According to RPBE//r2SCAN+rVV10, the reaction NMe2* → MeN=CH2* + H* (ligand's decomposition on a metal; following HNMe2 → NMe2* + H) on uncovered Rh(111) surface (0.99 nm² cell) (remark: its electronic state is in doubt; r2SCAN+rVV10's magnetism here may be an artefact) has an Ea of 0.53 eV and a reverse barrier of 0.69 eV.
At the r2SCAN+rVV10 level, the reaction SiH4 → SiH3* + H* (dissociative adsorption) on uncovered Mo(110) surface (1.12 nm² cell) (remark: this method missed its lab check on barriers) shows an activation barrier relative to the adsorbed state of 0.00 eV, a ΔE‡ measured from the infinitely separated reactants of -2.78 eV and a reverse barrier of 0.38 eV.
According to HSE06-D3(BJ)//r2SCAN+rVV10 with a CCSD(T) cluster correction, the reaction CH3* + H* → CH4(g) (recombinative desorption) at two bonded surface atoms (Si-CH3 and Ge-H) on H/Si(110) surface, H-covered everywhere but the reaction site (1.25 nm² cell) (remark: r2SCAN+rVV10 missed its lab check on barriers; a higher saddle may lie on the way) has an Ea of 2.89 eV and an Eb,rev referenced to the adsorbed products of 1.49 eV.
According to r2SCAN+rVV10, the etch step *Hf + *NH2 + HF(g) + H2O(g) → *Hf-F + H2O(g) + NH3(g) (HF turning NH2 into NH3, with H2O as the proton's relay) on aminated monoclinic HfO2(001), with 3.8 bridging NH2 and 3.8 bridging OH per nm² (1.06 nm² cell) (remark: not checked against measurements; the surface is metastable, as it has a lower form) has an activation barrier relative to the adsorbed state of 0.11 eV, a relative energy of the transition state, with the separated reactants as zero of -1.15 eV and a reverse barrier height referenced to the adsorbed products of 1.02 eV.
At the rev-vdW-DF2//r2SCAN+rVV10 level, the reaction H(g) + CH3* → CH2* + H2(g) (abstraction by a radical) at a surface C atom on (111) surface of diamond covered with hydrogen except at the reaction site (a neighbouring C bears H, 0.88 nm² cell) (remark: r2SCAN+rVV10 missed its lab check on barriers) shows an activation barrier relative to the adsorbed state of 0.27 eV, a ΔE‡ measured from the infinitely separated reactants of 0.14 eV, an Eb,rev referenced to the adsorbed products of 0.53 eV and an effective energy barrier including the desorption step (largest climb from any state to any later state) of 0.27 eV.
According to rev-vdW-DF2//r2SCAN+rVV10, the etch step (*O)2SiF2 + H(g) → (*O)SiHF2 + *O• (H• breaking the Si-O back bond, from the Si side) on amorphous SiO2 slab carrying 4.1 F atoms per nm² of surface (at a site with one Si that starts bonded to F at 1.56, F at 1.58, O at 1.60 and O at 1.61 Å, whose 1.60 Å bond breaks, 1.45 nm² cell) (remark: r2SCAN+rVV10 missed its lab check on barriers; a lower path may exist; one patch of a glass that a learned potential made; one site of one small amorphous model; semilocal DFT tends to lower or remove radicals' barriers; the surface is metastable, as it has a lower form) has an activation barrier relative to the adsorbed reactants of 1.97 eV, a transition-state energy minus the sum of the isolated reactant energies of 1.93 eV, a reverse barrier of 0.22 eV and an overall Ea (max. rise from any state to a later state) of 1.97 eV.
According to r2SCAN+rVV10, the reaction Si-H* + Si2Cl6 → Si-Si(SiCl3)Cl2* + HCl on H-terminated Si(100)-(2×1), one H per surface dimer atom (1.18 nm² cell) (remark: this method missed its lab check on barriers) has an activation energy from the adsorbed state of 1.88 eV and a transition-state level, with the zero of energy at the separated reactants of 1.42 eV.
At the RPBE//r2SCAN+rVV10 level, the reaction SiHCl3(g) → SiHCl2* + Cl* (dissociative adsorption) at the two atoms of one dimer (bare Si and bare Si) on otherwise H-covered Si(001)-2×1, with one Ga atom in the nearest like top site that isn't bonded to the site (no H on Ga, 2.36 nm² cell) (remark: r2SCAN+rVV10 missed its lab check on barriers) shows an activation barrier relative to the adsorbed state of 0.23 eV, a ΔE‡ measured from the infinitely separated reactants of 0.41 eV, a reverse barrier of 1.94 eV and an energetic span of the reaction path (largest rise from any state to a later one) of 0.41 eV.
At the ωB97M-V//r2SCAN+rVV10 level, the reaction Ru(cymene)(chd) → Ru(cymene)* + chd (Ru(cymene)(chd) = (1,3-cyclohexadiene)(p-cymene)ruthenium) on β-Si3N4(0001) with 6.0 OH and 6.0 NH per nm² (1.50 nm² cell) (remark: r2SCAN+rVV10 missed its lab check on barriers; a lower path may exist; from a constrained structure, not a true saddle; the slab has a lower form) shows an activation energy from the adsorbed state of 3.42 eV and a transition-state level, with the zero of energy at the separated reactants of 2.40 eV.
According to r2SCAN+rVV10, the reaction [C4H12NSi]* + Mo(C6H6)2 → [C4H12NSi]Mo(C6H6)* + C6H6 at a full inhibitor layer of bis(dimethylamino)dimethylsilane (bound by SiMe2(NMe2)2 + H* → SiC4H12N* + C2H7N; 1.8 per nm²) on OH-terminated amorphous Al2O3 (7.2 OH nm⁻²) (1.11 nm² cell) (remark: not checked against measurements; from a constrained structure, not a true saddle; one patch of a glass that a learned potential made; the slab has a lower form; the true top may be higher) has an activation energy from the adsorbed state of 2.41 eV.
According to r2SCAN on r2SCAN+rVV10 geometries, the reaction Si-N + HF → Si-F + H-N of one molecule with one Si-N bond in amorphous Si4O5N2 (at the bond with the lowest transition state found) (remark: barely checked against measurements; a learned potential made the glass; probably about 0.2 eV too low, to judge by coupled cluster on molecules; the attacked bond doesn't fully break) has a ΔE‡ relative to the molecule's lowest minimum beside the bond of 0.24 eV.
According to HSE06-D3(BJ)//r2SCAN+rVV10 with a ωB97M-V cluster correction, the etch step (*Ge)3GeH + H2O(g) + NH3(g) → (*Ge)3Ge(OH) + H2(g) + NH3(g) (H2O replacing H, with NH3 as the proton's relay) on slab of Ge(111) whose top-layer atoms are each capped with one H (1.25 nm² cell) (remark: r2SCAN+rVV10 missed its lab check on barriers) has an activation barrier relative to the adsorbed reactants of 1.66 eV, a transition-state energy minus the sum of the isolated reactant energies of 1.14 eV and a reverse activation barrier with respect to the adsorbed final state of 1.37 eV.
According to RPBE//r2SCAN+rVV10, the reaction SiMe3(NHSiMe3) → SiMe3* + NHSiMe3* (SiMe3(NHSiMe3) = hexamethyldisilazane) on bare Ru(0001) slab (1.01 nm² cell) (remark: r2SCAN+rVV10 missed its lab check on barriers; from a constrained structure, not a true saddle) has an activation energy from the adsorbed state of 1.30 eV and a transition-state level, with the zero of energy at the separated reactants of 2.12 eV.
At the r2SCAN+rVV10 level, the reaction O-H* + butanal → O-(butanal·H)* on amorphous MoO3 with 4.1 OH per nm² (a model of molybdenum's native oxide) (1.46 nm² cell) (remark: this method missed its lab check on barriers; from a constrained structure, not a true saddle; one patch of a glass that a learned potential made) shows an activation energy from the adsorbed state of 0.52 eV and a transition-state level, with the zero of energy at the separated reactants of -0.55 eV.
At the PBE0-D3(BJ) on r2SCAN+rVV10 geometries level, the reaction Al-O + H2O → Al-OH + H-O of one molecule with one Al-O bond in a-Al3O3N (at the bond with the lowest transition state found) (remark: barely checked against measurements; a learned potential made the glass; probably about 0.2 eV too low, to judge by coupled cluster on molecules; the search is unsure in glasses with a metal; the molecule may have easier ways to react; a higher saddle may lie on the way; includes the molecule's move from another atom, where it may react more easily) shows a ΔE‡ relative to the molecule's lowest minimum beside the bond of 0.16 eV.
At the r2SCAN+rVV10 level, the reaction CH3* + H* → CH4(g) (recombinative desorption) at two neighbouring top atoms (B-CH3 and Ga-H) on H-terminated GaN(0001) apart from the reaction site (H on three top atoms in four, 1.05 nm² cell) (remark: this method missed its lab check on barriers) shows an activation barrier from an intermediate of 2.39 eV and a reverse barrier relative to an intermediate state of 2.60 eV.
At the ωB97M-V//r2SCAN+rVV10 level, the reaction PH2* → PH* + H* (decomposition of an adsorbed fragment; the group's H moves to a surface As atom that is three or more bonds from its site, and its P atom bonds to a surface Ga atom that is two bonds from its site) at a threefold atom at the trench's edge and the dimer atom that it bears (Ga-PH2 and As-H) on β2(2×4) reconstruction of otherwise bare GaAs(001) (2.55 nm² cell) (remark: r2SCAN+rVV10 missed its lab check on barriers) shows an Ea of 1.35 eV and a reverse barrier of 0.46 eV.
At the r2SCAN+rVV10 level, the reaction Ti-O + H2O → Ti-OH + H-O of one molecule with one Ti-O bond in a-SrTiO3 (at one 1.76 Å bond picked for a low transition state, with the attacked Ti bonded to 5 O, and the leaving O to 1 Ti and 2 Sr at angles of 96° and 141° to the bond) (remark: barely checked against measurements; a learned potential made the glass; other bonds change too; probably about 0.2 eV too low, to judge by coupled cluster on molecules; the search is unsure in glasses with a metal; includes the molecule's move from another atom, where it may react more easily; the attacked bond doesn't fully break) shows a ΔE‡ relative to the molecule's lowest minimum beside the bond of 0.14 eV.
According to RPBE//r2SCAN+rVV10, the etch step *CuI + *I → CuI2(g) (the Cu is an adatom, and takes I from the terrace) on Cu(111) with its terrace covered by 1.1 I per nm² (0.88 nm² cell) (remark: not checked against measurements) has an Ea of 0.07 eV and a reverse barrier height referenced to the adsorbed products of 0.25 eV.
According to r2SCAN+rVV10, the reaction SiH3* → SiH2* + H* (decomposition of an adsorbed fragment; the group's H moves to a surface Si atom that is three or more bonds from its site, and its Si atom bonds to a surface Si atom that is bonded to its site) at the two atoms of one dimer (Si-SiH3 and Si-H) on otherwise clean Si(001)-2×1 with one C atom in the nearest top site of the same kind that isn't bonded to the site (2.36 nm² cell) (remark: this method missed its lab check on barriers; a bare dimer is flat rather than buckled in some state; a lower path may exist; a spin crossing wasn't calculated; a structure isn't fully relaxed; its electronic state is in doubt) has an Ea of 0.94 eV.
According to rev-vdW-DF2//r2SCAN+rVV10, the ligand transfer F* + SiCl2(CH3)2 → Cl* + SiFCl(CH3)2, which hands Cl to a top Al atom (originally bonded to 5 F) on amorphous AlF3 (1.39 nm² cell) (remark: r2SCAN+rVV10 missed its lab check on barriers; a higher saddle may lie on the way; one site of one small amorphous model; the barrier may be largely the molecule's release from another site) has an activation barrier relative to the adsorbed state of 1.28 eV, a relative energy of the transition state, with the separated reactants as zero of 0.31 eV and a reverse barrier height referenced to the adsorbed products of 0.74 eV.
At the r2SCAN+rVV10 level, the reaction Hf(NMe2)4 → Hf(NMe2)3* + NMe2* (Hf(NMe2)4 = tetrakis(dimethylamido)hafnium) on amorphous TiO2 with 4.1 OH per nm² (1.46 nm² cell) (remark: this method missed its lab check on barriers; one patch of a glass that a learned potential made) shows an activation energy from the adsorbed state of 1.07 eV and a transition-state level, with the zero of energy at the separated reactants of -1.44 eV.
According to rev-vdW-DF2//r2SCAN+rVV10, the reaction O-H* + HfI4 → O-HfI3* + HI on m-ZrO2(-111) hydroxylated with 4.5 bridging OH nm⁻² (1.33 nm² cell) (remark: r2SCAN+rVV10 missed its lab check on barriers; a lower path may exist; includes a rearrangement of the surface; other bonds change too) has an activation energy from the adsorbed state of 1.14 eV.
At the rev-vdW-DF2//r2SCAN+rVV10 level, the reaction MoO2Cl2 → MoO2Cl* + Cl* on bare tetragonal W2N(001), of the β-Mo2N type (1.46 nm² cell) (remark: r2SCAN+rVV10 missed its lab check on barriers; a lower path may exist; its electronic state is in doubt; the slab has a lower form) shows an activation energy from the adsorbed state of 0.46 eV and a transition-state level, with the zero of energy at the separated reactants of -5.58 eV.
At the HSE06-D3(BJ)//r2SCAN+rVV10 level, the reaction Ru(CO)3(dmbd·H)* + H2 → RuH(CO)3* + dmbd·H2 on amorphous Ta2O5 with 4.7 OH per nm², carrying the product of O-H* + Ru(dmbd)(CO)3 → O-Ru(CO)3(dmbd·H)* (1.27 nm² cell) (remark: not checked against measurements; a higher saddle may lie on the way; one patch of a glass that a learned potential made; the precursor's own reaction is doubtful; the slab has a lower form) shows an activation energy from the adsorbed state of 0.61 eV and a transition-state level, with the zero of energy at the separated reactants of 0.47 eV.
At the optB88-vdW//r2SCAN+rVV10 level, the reaction NH2* + BuPO3H2 → O2P(OH)Bu* + NH3 (BuPO3H2 = butylphosphonic acid) on AlN(0001) with three NH2 and one NH3 per four surface Al atoms (1.00 nm² cell) (remark: r2SCAN+rVV10 missed its lab check on barriers; a higher saddle may lie on the way; the polar slab has an unscreened field) shows an activation energy from the adsorbed state of 3.05 eV and a transition-state level, with the zero of energy at the separated reactants of 1.99 eV.
At the optB88-vdW//r2SCAN+rVV10 level, the reaction HfCp(OMe)3 → Hf(C5H5)(OMe)2* + OMe* (HfCp(OMe)3 = (cyclopentadienyl)trimethoxohafnium) on wurtzite CoO(0001) with 5.7 bridging OH per nm² (a model of cobalt's native oxide) (1.40 nm² cell) (remark: r2SCAN+rVV10 missed its lab check on barriers; includes a rearrangement of the surface; other bonds change too; the saddle may be that of another motion; this method nearly closes the oxide's gap) shows an activation energy from the adsorbed state of 0.29 eV.
According to rev-vdW-DF2//r2SCAN+rVV10, the reaction SiH3CH3(g) → SiH2CH3* + H* (dissociative adsorption) at the two atoms of one dimer (bare Si and bare Si) on clean Si(001)-2×1, with one P atom just under the site (2.36 nm² cell) (remark: r2SCAN+rVV10 missed its lab check on barriers) has an activation barrier relative to the adsorbed state of 0.33 eV, a ΔE‡ measured from the infinitely separated reactants of -0.12 eV, a reverse barrier of 2.00 eV and an energetic span of the reaction path (largest rise from any state to a later one) of 0.33 eV.